Simulation summary

C6H3F5O3Se (space group P-1) (external pressure of 1.5 GPa) was studied in HSE06+D3(BJ), where its frequency of the lowest Γ-point optical mode (negative values denote imaginary frequencies) equals 19.90 cm⁻¹. Within PBEsol, Mg1 O6 Ta1 V2 (space group R3) is found to have a N(E) within ~0.2 eV of EF of 0.593 states/eV per atom, a spin polarization ratio near the Fermi energy of 98.58 % and a maximum local spin moment of 2.058 Bohr magnetons. Al2 Ga2 Lu1 (space group I4/mmm) was studied in r2SCAN (remark: doubtful), where its cell length c equals 11.12 Å. Li2MgZnF6 (space group P4/mmm) was studied in rev-vdW-DF2, where its calculated minimum direct band gap equals 5.557 eV. Within HSE06, ordered Mo2Si0.5Ge0.5 (space group Pmc2_1) is found to have a calculated electronic band gap of 0.00 eV. Within PET-OMat-S (machine-learned potential), Au1 Cu1 Pd6 (space group P2/m) is found to have a compression modulus of 154 GPa. CuZnTe2 (space group P3m1) was studied in r2SCAN, where its V/N equals 26.7 A^3/atom. Al1 Y1 Zn1 (space group P6_3/mmc) (ε_biax = -2.4% in the (0001) plane) was studied in SevenNet-0 (machine-learned potential), where its strain energy equals 8.861 meV atom⁻¹ and its average in-plane stress (tensile positive) equals -2.778 GPa. Ag1 Co3 Pd2 Sb6 (space group R-3) was studied in OFR2, where its N(E) within ~0.4 eV of EF equals 0.632 states/eV per atom. Pt1 S6 Ti1 V1 (space group Cm) (-3% biaxial strain parallel to (010), zero out-of-plane strain) was studied in r2SCAN+rVV10, where its maximum local spin moment equals 1.165 Bohr magnetons. Within r2SCAN, Cu1 Ga2 Hf2 Ni3 (space group P3m1) is found to have a formation energy per atom of -0.56 eV/atom. ordered TaSnS3.5Se0.5 (space group P3m1) (external pressure of 0.5 GPa) was studied in rVV10, where its V/N equals 21.9 A^3/atom.